Simulation summary

1. orthorhombic Ti$_4$Al(100) [Imma], 8.8 Å thick film: rev-vdW-DF2 electron work function 4.16 eV
2. TiTa2W8, (001) film, about 14 Å thick (on the ordered crystal's own axes), with Nb for the outermost W: HSE electron work function 3.71 eV
3. tetragonal Fe$_4$RhPd$_4$(110) [I4/mmm], 11.2 Å thick film: r²SCAN electron work function 4.42 eV
4. tetragonal Pt$_4$Cu(110) [I4/m], 4.3 Å thick film: HSE electron work function 5.53 eV
5. Pd4Sn [Fdd2], (100) surface, 7.2 Å film: GGA-PBEsol (remark: doubtful: the cells may differ in a second way, such as a distortion that only some of them made, so their differences needn't come from the stated change) electron work function 4.96 eV
6. tetragonal V$_2$MnRu$_3$(101) [P4/mmm], 8.5 Å thick film: GGA-PBEsol (remark: not the ground state) electron work function 4.09 eV
7. monoclinic ordered LaP$_{0.8}$Sb$_{0.2}$(100) [C2/m], 12.4 Å thick film: r²SCAN electron work function 2.77 eV
8. tetragonal BaIr$_2$As$_2$(100) [I4/mmm], 4.0 Å thick film: HSE electron work function 4.51 eV
9. VPt8, (110) film, about 12 Å thick, with Pd for the outermost Pt: r²SCAN electron work function 4.79 eV
10. rhombohedral AgSn$_2$Sb(11$\bar{2}$0) [R$\bar{3}$m], 4.2 Å thick film: HSE electron work function 4.50 eV
11. tetragonal Fe$_7$Co(100) [I4/mmm], 5.9 Å thick film: GGA-PBEsol electron work function 4.99 eV
12. tetragonal RhCu$_5$(101) [P4/mmm], 10.0 Å thick film: HSE electron work function 4.45 eV
13. tetragonal SrAg$_2$Al$_2$(110) [P4/nmm], 6.6 Å thick film: r2SCAN+SOC electron work function 3.52 eV
14. SrNi$_2$In$_2$, (001) slab, ca. 10 Å thick, in the ordered crystal's own setting, outermost In sites occupied by Al: HISS+SOC electron work function 3.99 eV
15. Ca$_2$Sn$_2$AsP, (110) slab, approximately 12 Å thick, with Sr on the outermost Ca sites: HSE electron work function 3.67 eV
16. MgHfAs2 [R-3m], (11-20) surface, 9.5 Å film: MS1 electron work function 4.39 eV
17. tetragonal AgCu$_2$Zn$_3$(110) [P4/mmm], 4.0 Å thick film: GGA-PBEsol electron work function 4.39 eV
18. tetragonal Hf$_2$TiCrN$_4$(100) [I$\bar{4}$m2], 6.6 Å thick film: WC electron work function 2.69 eV
19. orthorhombic ordered NiGe$_{0.5}$Si$_{0.5}$(010) [Pmc2$_1$], 11.3 Å thick film: GGA-PBEsol electron work function 4.45 eV
20. tetragonal CeRh$_2$Sn$_2$(100) [P4/nmm], 4.4 Å thick film: r²SCAN (remark: doubtful) electron work function 3.91 eV
21. hexagonal Ni$_2$SnSb(11$\bar{2}$0) [P$\bar{6}$m2], 5.9 Å thick film: vdW-DF electron work function 4.28 eV
22. tetragonal Nb$_2$RhCo$_2$(100) [P4/mbm], 13.5 Å thick film: GGA-PBEsol electron work function 4.15 eV
23. hexagonal CaYPt$_4$In$_2$(11$\bar{2}$0) [P$\bar{6}$m2], 9.1 Å thick film: HSE12 electron work function 3.86 eV
24. SiTe [R-3m], sheet, 1 layer: HSE electron work function 3.70 eV
25. tetragonal Hf$_2$IrCo$_2$(101) [P4/mbm], 9.1 Å thick film: HSE electron work function 3.69 eV
26. hexagonal IrRh$_3$Cu$_3$(0001) [P6$_3$/m], 10.8 Å thick film: optB88-vdW electron work function 5.36 eV
27. IrNiO$_4$, (010) slab, t$_{film}$ ≈ 12 Å, surface ∥ parent {110}_tet: HSE (remark: doubtful) electron work function 6.97 eV
28. Sr2NiO3Cl [P4/nmm], (100) surface, 9.5 Å film: GGA-PBEsol electron work function 4.25 eV
29. L12 Cu$_3$Zn(111), 6.3 Å thick film: r²SCAN electron work function 4.65 eV
30. rhombohedral Ni$_2$AuIn$_4$(10$\bar{1}$1) [R$\bar{3}$m], 10.7 Å thick film: DFT-LDA electron work function 4.11 eV
31. rhombohedral Y$_2$Pd$_6$B(10$\bar{1}$1) [R$\bar{3}$m], 9.7 Å thick film: DFT-LDA electron work function 4.73 eV
32. Ta5Mo2 [C2/m], (001) surface, 21.5 Å film: r²SCAN electron work function 3.74 eV